Fluorine replacing oxygen (FO) in ferroelectric orthorhombic hafnium oxide (on O bonded to 3 Hf at 2.10 Å on average, magnetization 0 μB per cell at charge +1 and 1 μB per cell at charge 0) was studied in HISS (remark: one charge is never the lowest (negative U); from an extrapolated curve; such values missed their lab check), where its relaxation energy (charge 0, from the geometry of charge +1) equals 0.95 eV and its Huang Rhys factor (charge 0, from the geometry of charge +1) equals 25. Within HISS, a silicon self-interstitial (Si_{i}) in 4H-silicon carbide (total magnetization (μB): 1 for q = +1, 0 for q = 0) (remark: a lower state was found; one charge is never the lowest (negative U); such values missed their lab check) is found to have a relaxation energy (charge +1, from the geometry of charge 0) of 0.47 eV, a Huang Rhys factor (charge +1, from the geometry of charge 0) of 6.8, an effective phonon energy (charge +1, along the +1/0 configuration coordinate) of 63 meV, a relaxation energy (charge 0, from the geometry of charge +1) of 0.45 eV, a Huang Rhys factor (charge 0, from the geometry of charge +1) of 6.4 and an effective phonon energy (charge 0, along the +1/0 configuration coordinate) of 63 meV. Silver replacing gallium (AgGa) in wurtzite gallium nitride [P6_3mc] (total magnetization (μB): 3 for q = +1, 2 for q = 0) was studied in DD-r²SCAN (remark: such values missed their lab check), where its relaxation energy (charge +1, from the geometry of charge 0) equals 0.36 eV, its Huang Rhys factor (charge +1, from the geometry of charge 0) equals 8.4, its effective phonon energy (charge +1, along the +1/0 configuration coordinate) equals 33 meV, its relaxation energy (charge 0, from the geometry of charge +1) equals 0.38 eV, its Huang Rhys factor (charge 0, from the geometry of charge +1) equals 8.5 and its effective phonon energy (charge 0, along the +1/0 configuration coordinate) equals 35 meV. Sn on Si's site next to interstitial H in diamond cubic Si [Fd-3m] (net spin 0 μB at charge +1 and 1 μB at charge 0, in a metastable form at charge 0) was studied in r2SCAN (remark: one charge is never the lowest (negative U); such values missed their lab check), where its relaxation energy (charge +1, from the geometry of charge 0) equals 0.03 eV, its Huang Rhys factor (charge +1, from the geometry of charge 0) equals 2.0, its effective phonon energy (charge +1, along the +1/0 configuration coordinate) equals 13 meV, its relaxation energy (charge 0, from the geometry of charge +1) equals 0.03 eV, its Huang Rhys factor (charge 0, from the geometry of charge +1) equals 1.9 and its effective phonon energy (charge 0, along the +1/0 configuration coordinate) equals 16 meV. Within r2SCAN, selenium replacing nitrogen (SeN) in beta-silicon nitride [P6_3/m] (N site, CN = 3 (Si), d_avg = 1.74 Å, M = 0 μB (q = +1), 1 μB (q = 0), metastable at q = 0) (remark: one charge is never the lowest (negative U); from an extrapolated curve; such values missed their lab check) is found to have a relaxation energy (charge 0, from the geometry of charge +1) of 1.22 eV and a Huang Rhys factor (charge 0, from the geometry of charge +1) of 21. A nitrogen interstitial (N_{i}) in α-quartz silica (total magnetization (μB): 1 for q = 0, 0 for q = -1) was studied in HSE06 (remark: such values missed their lab check), where its relaxation energy (charge 0, from the geometry of charge -1) equals 2.50 eV, its Huang Rhys factor (charge 0, from the geometry of charge -1) equals 95, its effective phonon energy (charge 0, along the 0/-1 configuration coordinate) equals 24 meV, its relaxation energy (charge -1, from the geometry of charge 0) equals 2.06 eV, its Huang Rhys factor (charge -1, from the geometry of charge 0) equals 54 and its effective phonon energy (charge -1, along the 0/-1 configuration coordinate) equals 34 meV. N on O's site in InGaZnO4 [P2/m] (with its cations ordered, on the O site with 2 Ga + 2 Zn neighbours at a mean 1.99 Å, net spin 2 μB at charge +1 and 1 μB at charge 0, in a metastable form at charge 0) was studied in r2SCAN (remark: one charge is never the lowest (negative U); from an extrapolated curve; such values missed their lab check), where its relaxation energy (charge +1, from the geometry of charge 0) equals 0.53 eV and its Huang Rhys factor (charge +1, from the geometry of charge 0) equals 13.